DFT results

r2SCAN predicts that Na3AsS4 [P-421c] has a density of 2.56 g/cm³, an energy above competing phases of -31 meV/atom and a cohesive energy of 3.17 eV/atom.